[DFT (PBEsol)] Al2As2InP (space group I-4m2) (remark: doubtful): ε_∞ (isotropic average) = 10.49, isotropic average of the lattice thermal conductivity tensor at 300 K = 17.04 W/m-K, κ_lat ⊥ c at 300 K = 20.16 W/m-K, κ_l,avg (300 K, no isotope scattering) = 17.06 W/m-K, n_avg (long-wavelength limit, mean over directions) = 3.238
[DFT (PBEsol)] SnTe (space group R-3m), on the lattice of GeTe (remark: doubtful): electronic density of states near the Fermi level (within about 0.2 eV) = 0.117 states/eV per atom
[DFT (r2SCAN)] HfNbN (space group P3m1), on the lattice of HfMoN: bulk resistivity × MFP, basal plane = 29.08 10⁻¹⁶ Ω m², c-axis resistivity–mean free path product = 24.52 10⁻¹⁶ Ω m²
[DFT (PBEsol)] CaP2Pd2 (space group I4/mmm): V/N = 16.3 Å³/atom
[PET-OMAD-S (machine-learned potential)] ScCu2Ga (space group Fm-3m), on the lattice of ScNi2Ga: compression modulus = 147 GPa
[DFT (PBE)] BGa3P4 (space group P-43m): hole effective mass (harmonic mean over directions) = 0.317 m_e
[PET-OMat-S (machine-learned potential)] half-Heusler GeNiTi, at 12 GPa: isotropic average of the lattice thermal conductivity tensor at 300 K = 28.16 W/m-K, κ_l,avg (300 K, no isotope scattering) = 30.83 W/m-K
[DFT (r2SCAN)] zircon-type LuO4P (space group I41/amd): hole effective mass (harmonic mean over directions) = 3.025 m_e
[DFT (PBEsol)] Al2AsSb (space group P-4m2), -0.75% biaxial strain in the (001) plane: polycrystalline P-wave velocity = 5.180 km s⁻¹, transverse wave speed c_T in a polycrystalline solid = 2.882 km s⁻¹, Debye characteristic temperature from elastic data = 323.8 K
[DFT (PBEsol)] zincblende BP (space group F-43m): electron effective mass m* = 0.31 m_e; vs measured: electron mass = 0.67 m_e (zincblende, 300 K)
[DFT (PBEsol)] B3 OZn, +1.5% biaxial strain in the (001) plane: strain energy per atom = 1.486 meV per atom, average in-plane normal stress (+ tensile, − compressive) = 1.366 GPa
[DFT (PBE)] MoNiTiW (space group F-43m): V/N = 14.8 Å³/atom
[SevenNet-l3i5 (machine-learned potential)] CdO4Zn3 (space group P-43m): V/N = 13.5 Å³/atom
[DFT (PBEsol)] δ-AuSn (space group P63/mmc), +1.6% biaxial strain in the (11-20) plane: lattice strain Δd/d_0 of the (11-20) planes = -2.124 %
[PET-OMAD-S (machine-learned potential)] As4Ga3In (space group P-4m2): C44 = 41.74 GPa, polycrystalline Poisson's ratio ν (Hill average) = 0.276, estimated Vickers hardness (empirical correlation) = 4.800 GPa, polycrystalline P-wave velocity = 4.370 km s⁻¹, transverse wave speed c_T in a polycrystalline solid = 2.430 km s⁻¹, Debye characteristic temperature from elastic data = 279.1 K
[DFT (PBEsol)] NiAs-type SnCu (space group P63/mmc), -1% uniaxial strain along [0001]: lattice parameter along the a axis = 4.128 Å, unit-cell parameter c = 4.931 Å, crystal density = 8.317 g/cc, avg. NN distance r_NN = 2.574 Å, shortest Sn–neighbor distance in the first coordination shell = 2.683 Å, maximum first-shell bond length around tin = 2.683 Å; vs measured: unstrained SnCu (NiAs type, P63/mmc): a = 4.19, c = 5.08 Å